First-principles data

Task: estimate the r2SCAN+rVV10 result for a surface In atom (bonded to 3 As, and to Br of the adsorbate; 0.3 Å below the adsorbate-free surface's top heavy atom) beside reacted HBr (split into Br (on In) and H (on As)) on clean In₀.₅Ga₀.₅As(110) (adsorbate coverage of 0.69 per nm²) (remark: the alloy is an ordered stand-in; other products may be lower).
Answer: min. In-As bond distance 2.63 Å, max. In-As bond distance 2.66 Å and indium–bromine bond distance to the adsorbate 2.56 Å